Calculated properties

Calculations on FH$_{2}$Lu$_{3}$O$_{3}$ [P4$_{2}$mc] (gap: HSE06, wavelength: 589, thickness: 500) with r²SCAN+rVV10 yield a calculated Kane energy E$_{P}$ of the lowest direct interband transition of 0.00 eV.
Calculations on IrO$_{4}$V [P2$_{1}$] (gap: HSE06, wavelength: 589, thickness: 500) with r²SCAN+rVV10 yield a calculated Kane energy E$_{P}$ of the lowest direct interband transition of 0.05 eV.
With r²SCAN, we obtain for RbCd(CO3)F [P-6c2] (gap: HSE06, wavelength: 589, thickness: 500) a calculated Kane energy E$_{P}$ of the lowest direct interband transition of 0.00 eV.
Calculations on Mg2IrH5 [Cmcm] (gap: HSE06, wavelength: 589, thickness: 500) with r²SCAN+rVV10 yield a calculated Kane energy E$_{P}$ of the lowest direct interband transition of 0.00 eV.
With r²SCAN, we obtain for LBO [Pna2$_{1}$] (gap: HSE06, wavelength: 589, thickness: 500) a calculated Kane energy E$_{P}$ of the lowest direct interband transition of 0.14 eV.
With r²SCAN, we obtain for GeMo$_{2}$N$_{8}$Si$_{3}$ [P3m1] (gap: HSE06, wavelength: 589, thickness: 500) a calculated Kane energy E$_{P}$ of the lowest direct interband transition of 0.00 eV.
With r²SCAN, we obtain for BiF$_{4}$Li [I4$_{1}$/a] (gap: HSE06, wavelength: 589, thickness: 500) a calculated Kane energy E$_{P}$ of the lowest direct interband transition of 0.40 eV.
With r²SCAN, we obtain for F$_{6}$MoNaRb$_{2}$ [Fm-3m] (gap: HSE06, wavelength: 589, thickness: 500) a calculated Kane energy E$_{P}$ of the lowest direct interband transition of 0.00 eV.
Calculations on K$_{2}$S$_{11}$Si$_{5}$ [P1] (gap: HSE06, wavelength: 589, thickness: 500) with r²SCAN+rVV10 yield a calculated Kane energy E$_{P}$ of the lowest direct interband transition of 0.07 eV.
With r²SCAN, we obtain for SrPb2TeO6 [R-3] (gap: HSE06, wavelength: 589, thickness: 500) a calculated Kane energy E$_{P}$ of the lowest direct interband transition of 2.51 eV.
Calculations on NaGeCl3 [R-3] (gap: G0W0, wavelength: 589, thickness: 500) with r²SCAN+rVV10 yield a calculated Kane energy E$_{P}$ of the lowest direct interband transition of 1.44 eV.
Calculations on Br$_{5}$Cs$_{4}$I$_{7}$Sn$_{2}$ [Pm] (gap: HSE06, wavelength: 589, thickness: 500) with r²SCAN+rVV10 yield a calculated Kane energy E$_{P}$ of the lowest direct interband transition of 0.08 eV.
With r²SCAN+rVV10, we obtain for thallium bismuth diselenide [R-3m] (gap: HSE06, wavelength: 589, thickness: 500) a calculated Kane energy E$_{P}$ of the lowest direct interband transition of 0.91 eV.
Calculations on Br$_{5}$Cs$_{3}$Mg [I4/mcm] (gap: HSE06, wavelength: 589, thickness: 500) with r²SCAN+rVV10 yield a calculated Kane energy E$_{P}$ of the lowest direct interband transition of 1.43 eV.
With r²SCAN+D4, we obtain for As2O3 [Fdd2] (gap: HSE06, wavelength: 589, thickness: 500) a calculated Kane energy E$_{P}$ of the lowest direct interband transition of 0.18 eV.
Calculations on CuPSe$_{4}$ [C2/c] (gap: HSE06, wavelength: 589, thickness: 500) with r²SCAN yield a calculated Kane energy E$_{P}$ of the lowest direct interband transition of 0.01 eV.